Compound; Symmetry; Case; Method; net magnetization [μB/atom]
Mn2FeTaO6; R3, No. 146; -; PBE+U; 0.50
TaMnRuAl; F-43m, No. 216; -; r2SCAN; 0.25
Hf2VSe6; -; sheet, -1.2% biaxial strain in its plane; WC; 0.14
CrBr3; -; sheet, +1.5% biaxial strain in its plane; r2SCAN+rVV10; 0.75
Hf2VS6; C2/m; -; LDA; 0.11
Gd4ZrNiBi9; P2/c, No. 13; -; PBE+U; 0.00
Rh3Cu3Ni2; R-3m; -; PBE; 0.28
YFe2B2; I4/mmm, No. 139; -4.5% equibiaxial strain in (100); r2SCAN; 0.38